AM05 predicts that C₄Br₂F₆Te in C2/c (constrained to the C₄Cl₂F₆Te lattice) has a mean electron effective mass of 3.19 m_e. GFN1-xTB (tight binding) predicts that CdPb₄Te₅ in I4/mmm ((001) in-plane biaxial strain of -2%) has a volume of 28.8 Å³/atom. HSE12s+SOC gives AlZnBa₂ in Imm2 a mean Fermi velocity of 3.939 10⁵ m/s. rev-vdW-DF2 predicts that GaAlNBi in Pmn2₁ ((010) in-plane biaxial strain of +1.2%) has a density of states within about 0.2 eV of the Fermi level of 0.311 states/eV per atom, an energy relative to the unstrained cell of 2.331 meV/atom and a mean in-plane stress, positive in tension of 1.683 GPa. MACE-MPA-0 (machine-learned potential) gives Ga₂AgCo₄Fe in P4/mmm a volume of 12.6 Å³/atom. HSE06 gives PtZrSb in Pnma a formation energy of -0.95 eV/atom. PBEsol gives Pb₂SnRh₆Ti₃ in Immm a density of states within about 0.4 eV of the Fermi level of 0.591 states/eV per atom, a shear modulus (Hill average) of 70.70 GPa, a Young's modulus (Hill average) of 189.2 GPa, a Poisson's ratio (Hill average) of 0.338, a longitudinal speed of sound in a polycrystal of 5.027 km/s and a transverse speed of sound in a polycrystal of 2.487 km/s. B3PW91 gives Ge₆SnSe₈ in R-3 a calculated band gap of 1.27 eV. GW (G₀W₀@r²SCAN) gives CSe₂ in P4₂/mnm a calculated band gap of 4.47 eV. HSE06 gives InPd₂Zr in P4/mmm an elastic constant C13 of 86.08 GPa, an elastic constant C33 of 166.6 GPa, an elastic constant C44 of 27.97 GPa, a Poisson's ratio (Hill average) of 0.360, a longitudinal speed of sound in a polycrystal of 4.228 km/s and a transverse speed of sound in a polycrystal of 1.977 km/s. PBE gives Pd14Ni6Sb7 in R-3 a largest spin moment on one atom of 0.000 μB. r²SCAN gives PbVGe in P3₁12 a net magnetic moment of 0.33 μB/atom. r²SCAN+rVV10 gives V₂Mg₂SrO₈ in R3m a calculated smallest direct gap of 3.528 eV. PBEsol predicts that IrNb₉ in C2/m has a density of states within about 0.2 eV of the Fermi level of 0.890 states/eV per atom. PBEsol gives Zn₅Cd₃S₄Se₄ in P3m1 (at p = 4 GPa) a hole mass (harmonic mean over directions) of 0.350 m_e. HSE06+D3(BJ) predicts that VNb₂S₄Te₂ in P3m1 has a largest spin moment on one atom of 1.469 μB. PBEsol predicts that Cr₄Mo₂NbZrC₄ in I4mm (at p = 2.5 GPa) has a volume of 11.2 Å³/atom. r²SCAN predicts that LuAgMo2O8 in P-3m1 (at 20 GPa) has a volume of 13.3 Å³/atom. AK13 predicts that MoZnF₆ in R-3 has a largest spin moment on one atom of 1.849 μB. HSE06 gives ScB3N4 in Amm2 (Ima2 order) (remark: doubtful: a label or description may not fit the structure that was computed) a calculated band gap of 1.73 eV. r²SCAN predicts that Ti3Ru5Al2 in P4/mmm (remark: doubtful) has a density of states within about 0.2 eV of the Fermi level of 0.421 states/eV per atom. HSE06 predicts that Al₃Pt₂ in P-3m1 (+1% [11-20] uniaxial strain) has a density of states within about 0.2 eV of the Fermi level of 0.150 states/eV per atom. HSE06 predicts that Zn₄CdS₃Se₂ in I-4m2 has a calculated smallest direct gap of 2.541 eV. r²SCAN predicts that BaSbAsO₆ in P-31m has a mean electron effective mass of 0.57 m_e. PBEsol predicts that Co₇Ti₅ in P-3m1 has a net magnetic moment of 0.14 μB/atom. AM05 gives PdCaSi in P2₁/c (remark: doubtful: it includes the strain energy of another functional's geometry) a formation energy of -0.82 eV/atom. HSE06 predicts that BiInBa₆Sb in P-6 has a calculated band gap of 0.00 eV. PBEsol predicts that Pd₃IrY₂ in R-3m has a lowest optical phonon at the zone centre (negative if imaginary) of 40.89 cm⁻¹. HSE06 gives Sr₄N₂FBr in R-3m a calculated smallest direct gap of 2.814 eV. r²SCAN predicts that Re₅V₃ in P4/mmm has a volume of 14.1 Å³/atom. PET-OMat-S (machine-learned potential) predicts that NpSbSe in P4/nmm has a formation energy of -0.83 eV/atom. r²SCAN predicts that Cu2HgSiTe3S in Pc has a formation energy of -0.22 eV/atom.